First-principles data

rock-salt ZnSe, (110) surface, ZnSe-terminated, with ZnSe beneath; r2SCAN; outward relaxation of surface Zn atoms relative to the slab center: -0.24 Å; outward relaxation of surface Se atoms relative to the slab center: 0.12 Å
Ca-Ni-Rh-Sn compound Ca2NiRhSn4 in Amm2, (010) surface, Ca2NiRhSn4-terminated, with Ca2NiRhSn4 beneath; r2SCAN; outward relaxation of surface Ca atoms relative to the slab center: 0.02 Å; outward relaxation of surface Ni atoms relative to the slab center: -0.26 Å; outward relaxation of surface Sn atoms relative to the slab center: 0.14 Å; outward relaxation of surface Rh atoms relative to the slab center: -0.17 Å
AgB2S4O16 in P-1, (110) surface, O-terminated, with a half layer of O, S (out of SO), O (out of SO), a half layer of O, O, B, S, O and O beneath; r2SCAN; outward relaxation of surface O atoms relative to the slab center: -0.37 Å
FeB-type MnB, (100) surface, Mn-terminated, with B beneath; r2SCAN; outward relaxation of surface Mn atoms relative to the slab center: -0.05 Å
CoTi2S4 in C2/m, (201) surface, ending in S over Ti, S and Co; r2SCAN; outward relaxation of surface S atoms relative to the slab center: 0.01 Å
NaBr·2H2O in P21/c, (001) surface, H-terminated, with H, O, H (out of BrHO), H, BrO (out of BrHO) and Na beneath; r2SCAN+rVV10; outward relaxation of surface H atoms relative to the slab center: -0.05 Å
Ba2SeS in R-3m, (10-17) surface, terminated by a half layer of S, with Ba beneath; r2SCAN+rVV10; outward relaxation of surface S atoms relative to the slab center: -0.19 Å
lanthanum bismuth selenide La3BiSe6 in Cmc21, (110) surface, Se-terminated, with La beneath; r2SCAN+rVV10; outward relaxation of surface Se atoms relative to the slab center: -0.14 Å